Calculated properties

## Al₂BAs₃ (P3m1), +1% (0001) biaxial strain
PBEsol on HSE06 bands with spin–orbit coupling results
isotropically averaged electron mobility μ_e at 300 K: 1462 cm2/V·s
average electron mobility in the strained plane at 300 K: 1847 cm2/V·s
electron drift mobility at 300 K, perpendicular to the strain plane: 692.8 cm2/V·s
directionally averaged hole mobility at 300 K: 360.4 cm2/V·s
average hole mobility in the strained plane at 300 K: 473.6 cm2/V·s
μ_h,⊥ (⊥ to strained plane, T = 300 K): 134.0 cm2/V·s